reactant complex for MoCl5 + SiH(OSiH3)3 → Mo(Si(OSiH3)3)Cl4 + HCl in the gas phase, doublet; second reactant: a molecular model of a hydride; surface modeled: silica by ωB97X-D3(BJ) => entropy with respect to the infinitely separated reactants (298 K, 1 bar) -204.4 J/(mol K), Mo–O bond length (additional bond between the reactants) 2.27 Å, Mo–O Mayer BO (additional inter-reactant bond) 0.24, total Hirshfeld charge of the reactant 1 fragment 0.01 e, excess of spin-up over spin-down electrons on the first reactant's atoms 0.98
the reaction CC(C)NH2* → CCNH2* + C* on Co(0001) by harmonic transition-state theory on r²SCAN+rVV10//rev-vdW-DF2 (remark: the same calculation in rev-vdW-DF2 missed its lab check on barriers) => log10 kf(200 °C) in s⁻¹ 0.6, log10 kf(300 °C) in s⁻¹ 2.9, log10 kf(400 °C) in s⁻¹ 4.5, common logarithm of the rate constant of the back reaction in s⁻¹ per site, at 300 °C and unit coverages 6.5
low-density amorphous InGaZnO4 (5.24 g/cm³), O atom (bonded to 1 In, 1 Ga and 1 Zn; 3.88 Å from the defect) at interstitial H (charge -1; as a hydroxyl; nearest metals In at 2.6 Å, Zn at 2.6 Å, Ga at 3.0 Å, Ga at 3.0 Å and Ga at 3.1 Å) by r2SCAN (remark: not checked against measurements; a learned potential made the glass; metals trap two of the electrons, and in HSE06 such forms are almost never as stable as charge +1; without the cell's charged background, about 0.2 eV higher per unit of positive charge; with the core hole its sign may differ) => initial-state ΔBE(O 1s) vs. the O mean in the defect-free film -0.79 eV, initial-state ΔBE(O 1s) vs. the same atom without the defect 0.01 eV
amorphous In-Ga-Zn-O (In:Ga:Zn = 1:2:1), Ga atom (bonded to 4 O; 3.46 Å from the defect) at an O vacancy holding two H (charge 0; as two H on metals; the missing O was bonded to 1 In, 2 Ga and 1 Zn; nearest metals Ga at 1.8 Å, Ga at 2.1 Å, In at 2.1 Å, Zn at 2.6 Å and Zn at 3.6 Å) by LAK on r²SCAN geometries (remark: such values missed their lab check; a learned potential made the glass) => gallium-71 quadrupolar coupling C_Q -23.1 MHz
amorphous SiO2 with an OH coverage of 4.1 nm⁻², etch step (*O)3Si(OH) + HF(g) + HF(g) → (*O)2SiF(OH) + *OH + HF(g) (HF breaking the Si-O back bond, with a second HF as the proton's relay), at a site where one Si atom starts bonded to O at 1.60, O at 1.63, O at 1.64, O at 1.64 Å, 1.45 nm² cell by ωB97M-V//r²SCAN+rVV10 (remark: not checked against measurements; a better way to the gas may need less; one patch of a glass that a learned potential made; one site of one small amorphous model; the surface is metastable, as it has a lower form) => ΔE_des of the gaseous product 0.23 eV
decomposition of surface-bound CH2C(CH2)NH2 to surface-bound CH2C(CH2)NH and hydrogen adatom on Cu(111) by rev-vdW-DF2 (remark: this method missed its lab check) => activation energy from the adsorbed reactant 1.44 eV
Mg_Al at the 180° domain wall parallel to (10-10) in hexagonal wurtzite AlN, the zigzag inversion boundary IDB*, charge -1, one defect per 185 Å² of wall, wall moving held flat by LDA on r²SCAN+rVV10 geometries (remark: not checked against measurements) => clean-wall barrier for an equal wall area 5.791 eV
the aqueous cleavage of the Si-O bond of SiF3-OSi(OH)3 (a cluster model of SiO2) by acid hydrolysis with H3O⁺, 3 further explicit waters, etchant at 1 mol/L, associative path by r²SCAN-D4/SMD//B3LYP-D4 (remark: this method missed its lab check; probably too high, as the hydronium must stay beside the bond) => ΔG of the reactant complex vs. separated reactants (25 °C) 29.0 kJ/mol, ΔG_TS1 relative to the sum of the isolated reactants (Si–O bond making, T = 25 °C) 48.7 kJ/mol, relative Gibbs energy of intermediate 1 (adduct, 25 °C, separated reactants = 0) 38.0 kJ/mol, ΔG(separated reactants → TS2) at 25 °C with 2 H transfers in TS2 44.0 kJ/mol, ΔG(IM2) relative to isolated reactants (adduct, T = 25 °C) 49.1 kJ/mol, Gibbs free energy of TS3 (H transfer) relative to the separated reactants at 25 °C 56.4 kJ/mol
α-AlF3(01-12) decorated with a single added AlF3 unit, ligand transfer F* + SiHCl(CH3)2 → Cl* + SiHF(CH3)2, which hands Cl to the added Al atom (originally bonded to 5 F), 1.92 nm² cell by HSE06-D3(BJ)//r²SCAN+rVV10 (remark: not checked against measurements) => adsorption energy of the unreacted molecule (negative = exothermic) -1.07 eV, ΔE_rxn (separated reactants → separated products) 0.15 eV, ΔE_rxn (separated reactants → adsorbed products, before desorption) -0.05 eV, ΔE_des of the gaseous product 0.20 eV, reaction energy from the separated reactants to the separated products, in the surface's lowest form found -0.07 eV
gas-phase dissociative ionization e⁻ + AlCl2(dmp) → AlCl2 + dmp⁺ (rearranged) + 2 e⁻, dmp: 3-dimethylaminopropyl by ωB97M-V//ωB97X-D3(BJ) (remark: not checked against measurements) => thermochemical threshold at 0 K 9.80 eV
SiH3CH3 adsorbed on Si-terminated IrSi(011) (axes b < a < c) precovered with 3.2 (Cp) per nm², 1.57 nm² cell by rev-vdW-DF2 => d(C–H) in the adsorbate 1.10 Å, d(C–Si) in the adsorbate 1.88 Å, d(Si–H) in the adsorbate 1.50 Å
zinc blende boron nitride, point defect H_i, charge +1, no free-carrier scattering, 1e20 defects/cm³ by PBEsol (partly with r²SCAN force constants) + T-matrix and Boltzmann transport (remark: the same calculation in r2SCAN missed its lab check on dopants that give free carriers; the defect's scattering is probably a little low; from a small supercell, whose images affect the defect strongly; rough, as an atom is too loosely held to be harmonic) => κL (300 K, boundary MFP 20 nm) 62.8 W m-1 K-1, κL (300 K, boundary MFP 100 nm) 169 W m-1 K-1, κL (300 K, boundary MFP 1000 nm) 311 W m-1 K-1
single Cu adatom on Bi-substituted W(110) (Bi in 1/4 of the top layer) by RPBE (remark: not checked against measurements; the adatom is metastable, as it's lower once it enters or rearranges the surface; the added element's arrangement is assumed) => surface migration energy by the hopping mechanism, easiest direction 0.698 eV
otherwise H-terminated Si(001)-(2×1) with rebonded SB steps, reaction Ge2H6(g) → GeH3* + GeH3* (dissociative adsorption; GeH3 goes to the Ge atom and GeH3 to the Si atom) at two neighbouring rebonded atoms at a step's foot (bare Si and bare Ge), 4.73 nm² cell by transition-state theory on r²SCAN+rVV10 (remark: this method missed its lab check on barriers) => log10(rate/s⁻¹) per free site from the gas at 1 Torr, 400 °C 1.7, log10(rate/s⁻¹) per free site from the gas at 1 Torr, 600 °C 1.7, log10(rate/s⁻¹) per free site from the gas at 1 Torr, 800 °C 1.8, log10(rate/s⁻¹) per free site from the gas at 1 Torr, 1000 °C 1.8, log10[k(400 °C)/s⁻¹], starting from the adsorbed state 8.4, log10[k(600 °C)/s⁻¹], starting from the adsorbed state 9.3
dissociation of adsorbed AlCl2F into adsorbed AlClF and Cl on the Al/Co-terminated CoAl(110) surface by rev-vdW-DF2 => breaking Al-Cl bond distance at the TS 2.61 Å, ν_imag of the transition state (magnitude, slab frozen) 86 cm⁻¹, Bader charge on the adsorbate in the transition state (net) -0.35 e, ZPE(TS) − ZPE(reactant state) -0.02 eV
tungsten semicarbide (P-31m) by r2SCAN => lattice parameter a 5.234 Å, lattice parameter c 4.748 Å [experiment: a = 5.185, c = 4.723 Å (ε-Fe2N type, powder, sintered at 1920 K, composition about WC0.43-0.45, neutron diffraction)]
one added water molecule (whole or as two hydroxyls) in amorphous In-Zn oxide (In:Zn = 1:5), charge 0, as two hydroxyls, with O bonded to Zn at 1.94 Å, Zn at 1.98 Å, Zn at 2.30 Å, and O bonded to Zn at 1.97 Å, Zn at 2.16 Å, Zn at 2.22 Å by r2SCAN (remark: a learned potential made the glass) => maximum harmonic wavenumber ν̃_max of the defect atoms, host held fixed 3306 cm⁻¹, average Bader effective charge of the O in question -1.29 e
3-layer stack of H-MoTe2 in AbA BcB CaC stacking, sites lettered from the bottom, anions in capitals by r²SCAN+rVV10 (remark: not checked against measurements) => atom-averaged electrostatic potential of layer 2 minus that of layer 1 (counting from the bottom) -45.1 mV, number of electrons transferred per unit area from layer 1 to layer 2 above it 1.45 ×10¹² cm⁻², atom-averaged electrostatic potential of layer 3 minus that of layer 2 (counting from the bottom) -57.3 mV, number of electrons transferred per unit area from layer 2 to layer 3 above it 1.64 ×10¹² cm⁻²
gas-phase dissociative ionization e⁻ + AlMe(dmae) → AlMe⁺ + dmae + 2 e⁻, dmae: 2-dimethylaminoethoxo by ωB97M-V//ωB97X-D3(BJ) (remark: not checked against measurements) => thermochemical threshold at 0 K 11.61 eV
C2H6 on Ni-terminated δ-Ni2Si(100), axes b < a < c by optB88-vdW//rev-vdW-DF2 (remark: the same calculation in rev-vdW-DF2 missed its lab check on binding energies) => adsorption free energy in the harmonic approximation at 200 °C and 10 Pa 0.62 eV, adsorption free energy in the harmonic approximation at 300 °C and 10 Pa 0.83 eV, adsorption free energy in the harmonic approximation at 400 °C and 10 Pa 1.03 eV
gas-phase ligand exchange CuCl + Al(N(CH3)2)3 → Cu(N(CH3)2) + Al(N(CH3)2)2Cl by ωB97M-V//ωB97X-D3(BJ) (remark: not checked against measurements) => heat of reaction ΔH at 298 K 71.3 kJ/mol, ΔGr at 1 bar and 100 °C 58.1 kJ/mol, ΔGr at 1 bar and 200 °C 54.3 kJ/mol, ΔGr at 1 bar and 300 °C 50.5 kJ/mol, ΔGr at 1 bar and 400 °C 46.7 kJ/mol
an isolated pair of neutral Fe and Mo atoms, lowest electronic state found, head-on collision, by centre-of-mass energy by scalar-relativistic CCSD(T) (remark: not checked against measurements) => closest-approach distance at 300 eV 0.795 Å, closest-approach distance at 1000 eV 0.597 Å, closest-approach distance at 3000 eV 0.4161 Å
gaseous NiO by r²SCAN-D4//PBE0-D3(BJ) => energy of the broken-symmetry singlet relative to the triplet 39.0 kJ/mol
silicon, nearest-neighbor V_Si–C_Si pair, charge -2, C1 but nearly Cs symmetry, local vibrational mode: the 2nd highest of 2 by PBEsol at r²SCAN's lattice (remark: the ground state's spin is unsure) => harmonic vibrational frequency (64-site supercell, single k-point) 744 cm⁻¹